Computed values

crystal; space group; expt.; method; remark; bulk over shear modulus; longitudinal sound speed [km/s]; transverse sound speed [km/s]; mean sound speed [km/s]; Debye temperature [K]; minimum lattice thermal conductivity [W/(m K)]
orthorhombic intermetallic YMgCo; Cmcm; -; r2SCAN meta-GGA; metallic, and in good metals electrons carry most of the heat; 1.91; 4.57; 2.54; 2.83; 300; 0.68
monoclinic Li2In2Te3Se; C2; -; r2SCAN+rVV10; -; 2.37; 3.12; 1.62; 1.81; 172; 0.36
LaRhGeN; P4/nmm; -; r2SCAN meta-GGA; metallic, and in good metals electrons carry most of the heat; 2.29; 5.36; 2.82; 3.15; 363; 0.91
tetragonal neodymium copper silicide (NdCu2Si2); I4/mmm; -; r2SCAN meta-GGA; metallic, and in good metals electrons carry most of the heat; 1.50; 5.84; 3.47; 3.84; 450; 1.1
cubic scandium aluminum fluoride (ScAlF6); Fm-3m; -; r2SCAN meta-GGA; -; 2.01; 8.29; 4.53; 5.06; 627; 1.7
monoclinic zinc tantalum oxide (ZnTa2O6); C2/m; -; r2SCAN meta-GGA; -; 2.52; 5.02; 2.56; 2.86; 370; 1.1
triclinic intermetallic Ba2Sr13; P-1; -; r2SCAN meta-GGA; metallic, and in good metals electrons carry most of the heat; 1.90; 2.61; 1.45; 1.62; 125; 0.21
CaGeO3; P-1; longitudinal speed of sound 6.01 km/s (wollastonite), transverse speed of sound 3.31 km/s (wollastonite); r2SCAN meta-GGA; -; 2.06; 5.55; 3.01; 3.36; 421; 1.1
tetragonal calcium zinc indium germanide (Ca2Zn4InGe3); P-4m2; -; r2SCAN meta-GGA; metallic, and in good metals electrons carry most of the heat; 2.04; 4.39; 2.39; 2.67; 293; 0.70
monoclinic C3H5AgOS2; P21/c; -; r2SCAN+rVV10; -; 2.04; 3.02; 1.64; 1.83; 240; 0.68
Y4Rh2IrCu; P4/mmm; -; r2SCAN meta-GGA; metallic, and in good metals electrons carry most of the heat; 3.19; 4.28; 2.01; 2.27; 248; 0.62
Ti5RhIr4; P4/mmm; -; r2SCAN meta-GGA; metallic, and in good metals electrons carry most of the heat; 2.86; 5.28; 2.58; 2.90; 351; 0.96